DFT results

crystal, symmetry, system, method, remark, a_iso(¹⁷O) [MHz], electron–nuclear dipolar coupling constant T for ¹⁷O (A∥ = A_iso + 2T) [MHz]
α-quartz silica, P3221, "B–Mg defect pair (B_{Si}–Mg_{Si}), charge -2, spin 1/2, about C1 symmetry, nucleus: O with 1 B at 1.46 Å and 1 Si at 1.59 Å, 2.31 Å from the atom with the most spin", r²SCAN on HSE06 geometries, in a test radical the isotropic part was over 25% off the all-electron value, -5.79, -12.0